gaseous triisopropoxooxovanadium (VO(OiPr)3), V atom (bonded to 4 O), molecule in vacuo
functional: RPBE ΔSCF on r2SCAN+rVV10 geometries
remark: its lab check passed, but lacked some of these elements; its calibration, in a metal, may not carry over; less sure for a transition metal in a compound
V 2p3/2 core ionization energy (vacuum-level reference, calibrated using one measured peak): 521.90 eV

sinoite (Si2N2O), B–vacancy complex (B(Si)–V(N)), charge -1, spin 1/2, about C1 symmetry, nucleus: Si with 1 O at 1.62 Å and 3 N at 1.73 to 1.74 Å, 2.91 Å from the atom with the most spin
functional: PBEsol on HSE06 geometries
remark: this charge is never the stable one; the isotropic part lacks core polarization
²⁹Si a_iso: -40.7 MHz
b(²⁹Si) (A∥ = a + 2b): -1.85 MHz

pristine Ru(0001), C atom (bonded to O and 2 C, and to Ru of the surface) of intact adsorbed acetone, surface coverage 0.99 nm⁻²
functional: RPBE ΔSCF on r2SCAN+rVV10 geometries
C 1s binding energy (referenced to the Fermi level, calibrated to one measured line): 285.19 eV

GaN (space group P63mc) with 1.39% Si occupancy of the N sites (6.1×10²⁰ Si atoms per cm³), neutral dopants in a periodic supercell, undoped r2SCAN lattice parameters, without SOC
functional: TASK on r2SCAN geometries
remark: not checked against measurements
calculated average position of the spin-majority impurity-derived gap band with respect to the valence band top: 0.69 eV
calculated in-gap impurity band minimum above the VBM (majority spin): 0.60 eV
calculated in-gap IB maximum, E_max − Ev (majority spin): 0.77 eV
fractional occupancy f of the majority-spin impurity band within the gap: 100 %
Si contribution to the majority-spin impurity band in the band gap: 21 %
proportion of the impurity-induced majority-spin gap states on the silicon atom's nearest neighbours: 24 %

gaseous RhCp(PF3), name: (cyclopentadienyl)(trifluorophosphine)rhodium
functional: B2GP-PLYP-D3(BJ)//ωB97X-D3(BJ)
remark: not checked against measurements
vertical electron detachment energy of the anion: 2.54 eV

polar orthorhombic (Pca21) Hf0.5Zr0.5O2 with Y on 12.5% of the cation sites and compensating vacancies on 3.12% of the O sites, stress-free, one quasi-random Hf14Zr14Y4O62 cell
functional: HSE
remark: not checked against measurements
orientationally averaged ε∞: 4.40

the reaction CCHCHCHC* → CHCHCHC* + C* on Ni/Si-terminated NiSi(010) (axes b < a < c)
functional: RPBE//rev-vdW-DF2
remark: the surface itself rearranges
forward barrier Ea,fwd, referenced to the adsorbed reactant: 1.52 eV

4H-SiC (#186), carbon vacancies, 4H polytype, quasicubic carbon site, +2 charge state, defect density 1 × 10²⁰ cm⁻³, without phonon-electron scattering, orientational average
functional: HSE06 (partly with r2SCAN force constants) + T-matrix and Boltzmann transport
remark: the same calculation in r2SCAN missed its lab check on dopants that give free carriers; the defect's scattering is probably a little low; from a small supercell, whose images affect the defect strongly; a lower structure may have been missed; this charge state may not be the stable one
lattice thermal conductivity reduction at 300 K: 59 %
additional thermal resistivity at 300 K: 3.1 m K/kW

bare W(110) surface, reaction [C2H3O2]* + Hf(NMe2)4 → NMe2* + [C2H3O2]Hf(NMe2)3* (Hf(NMe2)4 = tetrakis(dimethylamido)hafnium) at a full inhibitor layer of acetic acid (bound by AcOH → C2H3O2* + ½ H2; 7.4 per nm²), slab cell with a surface area of 1.48 nm²
functional: r2SCAN+rVV10
remark: not checked against measurements; from a constrained structure, not a true saddle
apparent barrier (transition state vs. separated reactants): 7.08 eV
activation barrier from the adsorbed state: 7.68 eV

the gas-phase reaction B(NMe2)(OH)2 → B(NMe2)(OH) + OH
functional: a collision-limit estimate on ωB97M-V//PBE0-D3(BJ)
remark: not checked against measurements
log10 of an upper bound on the high-pressure rate constant in s⁻¹ at 200 °C: -47.9
log10 of an upper bound on the high-pressure rate constant in s⁻¹ at 300 °C: -36.3
log10 of an upper bound on the high-pressure rate constant in s⁻¹ at 400 °C: -28.1

gaseous SiBr2I2, name: dibromodiiodosilane
functional: binary-encounter-Bethe (BEB) theory on Hartree-Fock orbitals with an ωB97M-V threshold
remark: not checked against measurements
total electron-impact ionization cross section at 70 eV: 19.9 Å²
total electron-impact ionization cross section at 100 eV: 18.4 Å²
total electron-impact ionization cross section at 200 eV: 13.5 Å²
total electron-impact ionization cross section at 500 eV: 7.45 Å²
total electron-impact ionization cross section at 1000 eV: 4.40 Å²

a free-standing (101) film of 8 cation layers cut from polar orthorhombic (Pca21) ZrO2, polar axis c, with 1 × (Cl⁻ added on the positive face and H⁺ added on the negative face) per 37 Å² cell
functional: HSE06 on r2SCAN+rVV10 geometries
remark: not checked against measurements; sensitive to the arrangement of H; the k-mesh can miss a band edge
electron affinity (EA) based on the bulk conduction band edge, on the face with positive polarisation charge: 2.52 eV
electron affinity E_vac − EC (bulk EC, surface with negative bound polarization charge): 1.28 eV

clean Si(001)-2×1, reaction Bi (adatom) + Si (top layer) → Bi (top layer) + Si (adatom) (incorporation of an adatom), 2.36 nm² cell
functional: RPBE//r2SCAN+rVV10
remark: not checked against measurements
incorporation energy, with negative values meaning that incorporation is favored: 0.03 eV

one Sn atom on free-standing monolayer 1T-SnS2 with one S vacancy in the upper face
functional: HSE06+rVV10 on r2SCAN+rVV10 geometries
remark: the same calculation in r2SCAN+rVV10 missed its lab check
transition-state energy for penetration relative to the free atom: -1.16 eV
transition-state energy of through-layer migration, adatom on the pristine layer as reference: 1.11 eV

BN (#216), C substitutional on B, charge -1, atom: B with 3 N at 1.54 Å and 1 C at 1.61 Å, 1.6 Å from the defect
functional: r²SCAN
net Bader charge on B in the ground state: 2.11 e
Bader charge difference Δq of B (defective minus pristine crystal): -0.08 e

Al2O3 on InGaZn4O7 (both amorphous), O vacancy (charge +2; 5.1 Å into the amorphous Al2O3 from the interface; nearest its centre are Al at 1.8 Å, O at 1.9 Å and O at 2.1 Å) in a stack
functional: PBEsol on HSE06 geometries
remark: atoms' shifts narrowly missed their lab check; one small model of the interface; includes a wider rearrangement of the stack
defect-induced ΔEB(O 1s) (initial state, one atom 2.8 Å from the defect center, lower of 2 distinct values there): 0.71 eV
initial-state O 1s core-level shift (CLS) in binding energy due to the defect for a single atom at 2.8 Å from its centre (higher in value of 2 inequivalent sites there): 0.97 eV
defect-induced initial-state O 1s CLS of a single atom at 3.0 Å from the centre of the defect: 0.84 eV
defect-induced initial-state O 1s CLS of a single atom at 3.2 Å from the centre of the defect: 0.30 eV
defect-induced ΔEB(O 1s) (initial state, one atom 3.3 Å from the defect center, lower of 2 distinct values there): 0.59 eV
initial-state O 1s core-level shift (CLS) in binding energy due to the defect for a single atom at 3.3 Å from its centre (higher in value of 2 inequivalent sites there): 0.99 eV